DFT results

Q: What does r2SCAN + SOC give for Ag<sub>2</sub>Ge<sub>2</sub>Sr in I4/mmm, #139 (r2SCAN structure)?
A: The Fermi velocity averaged over the Fermi surface is 9.09 ×10⁵ m/s.

Task: estimate the CCSD(T)//ωB97X-D3(BJ) result for gaseous IrI (name: iridium monoiodide) (remark: not checked against measurements; includes a large, rough spin-orbit shift; the ion may have a lower form).
Answer: adiabatic ionization energy 8.49 eV

Task: estimate the HSE06 on r2SCAN geometries result for an In atom (neighbours O at 2.13, 2.15, 2.17, 2.25 and 2.38 Å; H at 1.92 Å; nearest metal Ga at 3.14 Å; 1.92 Å from the defect) at an O vacancy holding two H (charge +2; as one H on metal and a hydroxyl; the missing O was bonded to 3 In and 1 Zn; nearest metals In at 2.1 Å, In at 2.1 Å, In at 2.6 Å, Zn at 2.7 Å and Ga at 3.2 Å) in amorphous InGaZnO<sub>4</sub> cooled from the melt at 3 K/ps (remark: such values missed their lab check, which had only other elements; a learned potential made the glass).
Answer: QCC C_Q for In-115 191 MHz and quadrupole asymmetry parameter η 0.68

Task: estimate the ωB97M-V/C-PCM//B3LYP-D4 with no outer waters and a literature proton hydration energy result for the deprotonation of C<sub>2</sub>H<sub>8</sub>NO⁺ to C<sub>2</sub>H<sub>7</sub>NO and H⁺ in aqueous solution (ligand, in any protonation state: ethanolamine) (remark: the same calculation in ωB97M-V/SMD missed its lab check).
Answer: acid dissociation constant (pKa) at 25 °C 6.5

Task: estimate the HSE06 (partly with r2SCAN force constants) + T-matrix and Boltzmann transport result for a Zn<sub>i</sub> center in α-Al<sub>2</sub>O<sub>3</sub> in R-3c, #167 (charge +2, no free-carrier scattering, 1e20 defects/cm³, averaged over directions) (remark: the same calculation in r2SCAN missed its lab check on dopants that give free carriers; the defect's scattering is probably a little low).
Answer: phonon thermal conductivity at 300 K including only the defect's force-constant perturbation and not its mass 29.6 W/m-K

Q: What does r2SCAN+rVV10 give for a slab of GaN(0001) passivated with OH on ¾ of its uppermost Ga atoms and H<sub>2</sub>O on the remaining ¼, after one-for-one replacement of OH by Cl to a coverage of 8.6 Cl/nm² (1.05 nm² cell) (remark: a rebuilt layer, which a real surface needn't reach; the polar slab has an unscreened field; the starting surface has a lower form)?
A: The initial mean Bader charge of surface Ga later bonded to 1 added Cl is 1.74 e, the q_Ga from Bader analysis, averaged over surface Ga with 1 bonded added Cl, after modification is 1.67 e, the mean Ga–N back-bond length before modification, for back bonds that stay intact, surface Ga bonded to 1 of the added Cl is 1.941 angstrom and the average backbond length to N after the modification for surface Ga bound to 1 of the added Cl (intact backbonds only) is 1.941 angstrom.

Q: What does a collision-limit estimate on ωB97M(2)//PBE0-D3(BJ) give for the gas-phase reaction NbCl5(NHMe2) → NbCl5 + HNMe2 (remark: not checked against measurements)?
A: The log₁₀ of the upper-bound high-pressure-limit rate coefficient in s⁻¹ at 200 °C is 5.1, the log₁₀ of the upper-bound high-pressure-limit rate coefficient in s⁻¹ at 300 °C is 7.4 and the log₁₀ of the upper-bound high-pressure-limit rate coefficient in s⁻¹ at 400 °C is 9.1.

Q: What does r2SCAN ΔSCF on r2SCAN+rVV10 geometries give for an F atom (bonded to Si of the surface) of reacted BF3 (split into CH3BF2 (with CH3 from the slab, with no bond to the surface) and F (on Si)) on CH<sub>3</sub>-terminated Si(111) (one CH<sub>3</sub> per surface Si atom) (coverage 0.87 per nm²) (remark: its lab check passed, but had no case like this; other products may be lower)?
A: The binding energy E<sub>b</sub> of the fluorine 1s level with respect to the vacuum level of the surface without adsorbates (calibrated to one measured line) is 689.65 eV.